Simulation summary

[HSE] diamond cubic Si [Fd-3m], interstitial Mg, charge +1, spin 1/2, about Td symmetry, nucleus: Si with 4 Si at 2.35 to 2.36 Å, 9.74 Å from the atom with the most spin, mean of 12 alike (remark: probably depends on the cell's size; sensitive to the k-mesh): local spin population from Voronoi analysis = 0.005 electrons, l = 1 component of the spin population in the atom's PAW sphere = 0.001 electrons
[r2SCAN on HSE06 geometries] 4H-SiC [P63mc], Be on Si's site next to P on Si's site, 4H polytype, charge 0, spin 1/2, on the hexagonal site of Si and the quasi-cubic site of Si, about C1 symmetry, nucleus: C with 1 Be at 1.81 Å and 3 Si at 1.84 to 1.86 Å, 3.2 Å from the atom with the most spin: local spin population from Voronoi analysis = 0.058 electrons
[PBEsol on HSE06 geometries] hexagonal La2O3 [P-3m1], N on O's site next to N on O's site, charge +2, spin 1, on the O site with 6 La at a mean 2.73 Å and the O site with 4 La at a mean 2.39 Å, about Cs symmetry, nucleus: La with 5 O at 2.28 to 2.66 Å and 2 N at 2.47 to 3.04 Å, 3.04 Å from the atom with the most spin, mean of 2 alike: local spin population from Voronoi analysis = 0.062 electrons
[r2SCAN on HSE06 geometries] monoclinic ZrO2 [P21/c], Ti on Zr's site next to interstitial F, charge -2, spin 1/2, about C1 symmetry, nucleus: Zr with 7 O at 2.08 to 2.25 Å, 3.39 Å from the atom with the most spin: local spin population from Voronoi analysis = 0.007 electrons
[r2SCAN on HSE06 geometries] zinc-blende GaP, Tc on the Ga site, charge -1, spin 1/2, about C3v symmetry, nucleus: P with 1 Tc at 2.33 Å and 3 Ga at 2.34 Å, 2.33 Å from the atom with the most spin: local spin population from Voronoi analysis = 0.076 electrons
[PBEsol on HSE06 geometries] α-Al2O3 [R-3c], interstitial Ru, charge -1, spin 1/2, about C1 symmetry, nucleus: Ru with 4 O at 2.01 to 2.52 Å and 3 Al at 2.19 to 2.28 Å, part of the defect and with the most spin (remark: this charge is never the stable one): local spin population from Voronoi analysis = 0.664 electrons
[r2SCAN on HSE06 geometries] HfSiO4 [I41/amd], B on Si's site next to N on O's site, charge -1, spin 1/2, about Cs symmetry, nucleus: Si with 4 O at 1.62 to 1.63 Å, 4.12 Å from the atom with the most spin: local spin population from Voronoi analysis = 0.000 electrons
[PBEsol on HSE06 geometries] alpha-Ge, Ga–vacancy pair, at the measured lattice, charge 0, spin 1/2, about Cs symmetry, nucleus: Ge with 4 Ge at 2.45 to 2.48 Å, 2.48 Å from the atom with the most spin, mean of 2 alike (remark: sensitive to the k-mesh): local spin population from Voronoi analysis = 0.035 electrons
[DD-PBE0 on HSE06 geometries] monoclinic HfO2 [P21/c], La on the Hf site adjacent to C on the O site, charge +2, spin 1/2, on the O site with 3 Hf at a mean 2.08 Å, about C1 symmetry, nucleus: Hf with 7 O at 2.02 to 2.27 Å, 3.21 Å from the atom with the most spin: local spin population from Voronoi analysis = 0.014 electrons
[PBEsol on HSE06 geometries] c-BN, Cr on the B site, charge -1, spin 2, about Cs symmetry, nucleus: Cr with 4 N at 1.84 to 1.87 Å, part of the defect and with the most spin: local spin population from Voronoi analysis = 2.972 electrons
[r2SCAN on HSE06 geometries] wurtzite GaN, P on the N site adjacent to Be on the Ga site, charge 0, spin 1/2, about Cs symmetry, nucleus: P with 3 Ga at 2.24 to 2.25 Å and 1 Be at 2.25 Å, part of the defect and with the most spin: local spin population from Voronoi analysis = 0.433 electrons
[DD-PBE0 on HSE06 geometries] HfZrO4 [Pc], La on Zr's site next to W on Hf's site, polar orthorhombic phase, Hf and Zr in alternate (001) planes, charge -3, spin 1, about C1 symmetry, nucleus: La with 8 O at 2.22 to 2.65 Å, part of the defect, 3.66 Å from the atom with the most spin: local spin population from Voronoi analysis = 0.009 electrons
[r2SCAN on HSE06 geometries] tetragonal rutile SnO2, Y on the Sn site, charge 0, spin 1/2, about Cs symmetry, nucleus: Y with 6 O at 2.13 to 2.38 Å, part of the defect, 2.38 Å from the atom with the most spin: local spin population from Voronoi analysis = -0.007 electrons
[PBEsol on HSE06 geometries] zinc-blende GaAs [F-43m], Te on As's site next to a vacancy of Ga, charge -1, spin 1/2, about Cs symmetry, nucleus: Ga with 4 As at 2.45 to 2.48 Å, 2.45 Å from the atom with the most spin, mean of 2 alike (remark: sensitive to the k-mesh): local spin population from Voronoi analysis = 0.018 electrons
[PBEsol on HSE06 geometries] ZrSiO4 [I41/amd], F on the O site, charge 0, spin 1/2, about Cs symmetry, nucleus: F with 1 Si at 1.65 Å and 1 Zr at 2.28 Å, part of the defect, 2.83 Å from the atom with the most spin (remark: this charge is never the stable one): local spin population from Voronoi analysis = 0.051 electrons
[DD-PBE0 on HSE06 geometries] β-Ga2O3 [C2/m], Ti on the Ga site adjacent to Ca on the Ga site, charge +1, spin 1/2, on the Ga site with 6 O at a mean 2.00 Å and the Ga site with 6 O at a mean 2.00 Å, about C1 symmetry, nucleus: Ca with 6 O at 2.14 to 2.30 Å, part of the defect, 2.3 Å from the atom with the most spin: local spin population from Voronoi analysis = -0.001 electrons
[HSE] cubic Y2O3 [Ia-3], Zr on the Y site adjacent to F on the O site, charge -1, spin 1/2, on the Y site with 6 O at a mean 2.28 Å, about C1 symmetry, nucleus: F with 3 Y at 2.27 to 2.38 Å, part of the defect, 2.31 Å from the atom with the most spin: local spin population from Voronoi analysis = 0.004 electrons, l = 1 component of the spin population in the atom's PAW sphere = 0.001 electrons
[r2SCAN on HSE06 geometries] rutile TiO2, Os on the Ti site, charge +3, spin 1/2, about D2h symmetry, nucleus: Ti with 6 O at 1.85 to 2.07 Å, 3.07 Å from the atom with the most spin, mean of 2 alike: local spin population from Voronoi analysis = 0.014 electrons
[r2SCAN on HSE06 geometries] wurtzite AlN, Hf on the Al site adjacent to Ca on the Al site, charge +1, spin 1/2, about C1 symmetry, nucleus: Ca with 5 N at 2.16 to 2.76 Å, part of the defect, 2.19 Å from the atom with the most spin: local spin population from Voronoi analysis = 0.047 electrons
[r2SCAN on HSE06 geometries] diamond (C), substitutional Al dopant adjacent to a substitutional Al dopant, charge +1, spin 1/2, about Cs symmetry, nucleus: C with 4 C at 1.53 to 1.56 Å, 2.4 Å from the atom with the most spin: local spin population from Voronoi analysis = 0.031 electrons
[PBEsol on HSE06 geometries] cubic InP [F-43m], interstitial H adjacent to a vacancy on the In sublattice, charge -1, spin 1/2, about Cs symmetry, nucleus: In with 4 P at 2.54 to 2.57 Å, 2.56 Å from the atom with the most spin, mean of 2 alike: local spin population from Voronoi analysis = 0.007 electrons
[PBEsol on HSE06 geometries] β-Si3N4, Re on the Si site, charge +2, spin 1/2, about Cs symmetry, nucleus: Si with 4 N at 1.70 to 1.78 Å, 3.03 Å from the atom with the most spin, mean of 2 alike: local spin population from Voronoi analysis = 0.011 electrons